Simulation summary

- Ba₂PtSn₆ (space group P-3m1, trigonal): r2SCAN rigidity modulus 21 GPa, Young's modulus E 53 GPa